Simulation summary

With HSE06, we obtain for A15 Ta₃Au (Pm3̄n, No. 223) ([001] axis strained by +1%, remaining dimensions unchanged) a calculated band gap of 0.00 eV. Experiment gives unstrained Ta3Au (A15, Pm-3n) a band gap of 0 eV (a metal, no gap). Calculations on CsYIn₂I₄Br₂ (P1, No. 1) with HSE06 yield a calculated band gap of 2.97 eV. With WC, we obtain for MAX-phase Ta₂GaC ((0001) plane strained biaxially by +2.4%, remaining dimensions unchanged) a calculated band gap of 0.00 eV. Calculations on Nb₄ZnGeC₂ (P6̄m2, No. 187) (lattice fixed to that of Nb₄AlGeC₂) with PBEsol yield a calculated band gap of 0.00 eV. Calculations on SnC (Cm) with HSE06 yield a calculated band gap of 0.00 eV. Calculations on Sc₃Hf₂AlRh₆ (Immm, No. 71) ((010) plane strained biaxially by -3.6%, remaining dimensions unchanged) with PBEsol yield a calculated band gap of 0.00 eV. Calculations on Hf₂N₂S (Immm, No. 71) (uniaxially strained by -3.6% along [010]) with sX-LDA yield a calculated band gap of 2.75 eV. Calculations on Rb₂InH₅ (I4mm, No. 107) with LDA yield a calculated band gap of 1.27 eV.